Calculated properties

formula  symmetry  system  theory  remark  result
YAu2GaAl  P4/nmm  -0.8% biaxial strain in the (001) plane  GGA-PBEsol  doubtful  elastic strain energy 0.868 meV per atom
beta-tellurium trioxide  -  under +4.5% shear between [1$\bar{1}$00] and [11$\bar{2}$0]  SevenNet-l3i5 (machine-learned potential)  -  elastic strain energy 7.558 meV per atom; shear stress τ 4.430 GPa
tetragonal Al$_3$CoCu$_8$Ti$_4$  P4/mmm, No. 123  (001) plane strained biaxially by +0.8%  r2SCAN meta-GGA  doubtful  elastic strain energy 0.724 meV per atom; average in-plane normal stress (+ tensile, − compressive) 0.991 GPa
TaNO  C2/m  +0.75% shear strain between [100] and [010]  r2SCAN meta-GGA  -  elastic strain energy 0.146 meV per atom; shear stress τ 0.472 GPa